SrGaGe(10-14) slab (P6$_{3}$/mmc, no. 194)
functional: r²SCAN+rVV10
surface formation energy: 0.72 J/m^2

Ag$_{5}$SbS$_{4}$(110) slab (Cc, no. 9)
functional: r²SCAN+rVV10
surface formation energy: 0.59 J/m^2

Tb$_{3}$Ga$_{8}$(112) slab (Immm, no. 71)
functional: r2SCAN
surface formation energy: 0.97 J/m^2

Li$_{5}$YS$_{4}$(201) slab (P2/m, no. 10)
functional: r2SCAN
surface formation energy: 0.52 J/m^2

Na$_{3}$Cu$_{2}$GaO$_{6}$(10-1) slab (C2/m, no. 12)
functional: r2SCAN
surface formation energy: 0.27 J/m^2

Sc$_{3}$NiSn$_{2}$(100) slab (Pnma, no. 62)
functional: r²SCAN+rVV10
surface formation energy: 1.47 J/m^2

GdAgTe$_{2}$(001) slab (P-42$_{1}$m, no. 113)
functional: r2SCAN
surface formation energy: 0.37 J/m^2

Lu5Pb3 (P63/mcm), (11-22) surface
functional: r2SCAN
surface formation energy: 1.09 J/m^2

Co2FeO4 (Imma), (001) surface
functional: r2SCAN
surface formation energy: 1.48 J/m^2

Pb3GeO5 (P21), (100) surface
functional: r2SCAN
surface formation energy: 0.41 J/m^2

Ta2MnAl3 (R-3m), (10-11) surface
functional: r2SCAN
surface formation energy: 2.14 J/m^2

CsAuTe(001) slab (Pmma, no. 51)
functional: r²SCAN+rVV10
surface formation energy: 0.18 J/m^2